DFT results

An O atom (bonded to 1 In, 1 Ga and 2 Zn; 3.06 Å from the defect) at an O vacancy holding one H (charge +1; as H on metal; the missing O was bonded to 1 In and 2 Zn; nearest metals Zn at 1.8 Å, In at 2.2 Å, Zn at 2.3 Å, In at 2.8 Å and Ga at 3.1 Å) in amorphous InGaZnO4 (cooled at 270 K/ps) was studied in LAK on r2SCAN geometries (remark: such values missed their lab check; a learned potential made the glass; includes a lasting rearrangement of the glass), where its electric quadrupole coupling constant C_Q of the O-17 nucleus equals 1.90 MHz.